First-principles data

Calculations on the band of the symmetric B-H stretch of BH3 bonded to Si (one mode per cell) at the reacting site after the step B2H6(g) → BH3* + BH3(g) (at an adatom and the nearest rest atom (bare Si and bare Si)) on clean Si(111)-2×2 with adatoms (1.5 nm² cell) with r2SCAN+rVV10 (remark: not checked against measurements; this method's intensities are noisy on Si and Ge, and weak ones by twofold or more; the product may have lower forms) yield an infrared intensity (per cell, field normal to the surface) of 17 km/mol.
With r2SCAN+rVV10, we obtain for the band of the umbrella of CH3 bonded to Si (2 modes per cell) at the reacting site after the step O-H* + SiMe3Cl → O-SiMe2Cl* + CH4 on SiO₂(101) (α-cristobalite, 4.9 single silanols/nm²) (1.6 nm² cell) (remark: not checked against measurements; the product may have lower forms) an infrared intensity (per cell, field normal to the surface) of 11 km/mol.